Calculated properties

compound	system	functional	remark	initial-state O 1s binding-energy shift (relative to its element's mean in the defect-free film) [eV]	initial-state O 1s binding-energy shift (relative to the same atom without the defect) [eV]
amorphous InGaZnO₄ quenched at 3 K/ps	O atom (bonded to 1 In and 2 Ga; 3.30 Å from the defect) at an O vacancy (charge 0; the missing O was bonded to 2 In and 1 Ga; nearest metals Ga at 1.6 Å, In at 1.8 Å, In at 2.4 Å, Ga at 3.3 Å and Zn at 3.4 Å)	DFT-r2SCAN	not checked against measurements; a learned potential made the glass; with the core hole its sign may differ	0.10	-0.02